Simulation summary

diamond-cubic germanium (space group Fd-3m); PW91 (remark: doubtful: it includes the strain energy of another functional's geometry); energy relative to the lonsdaleite structure: -16.88 meV/atom
open-framework elemental silicon (Si24) (space group Cmcm); revPBE (remark: doubtful: it includes the strain energy of another functional's geometry); energy relative to the lonsdaleite structure: 72.91 meV/atom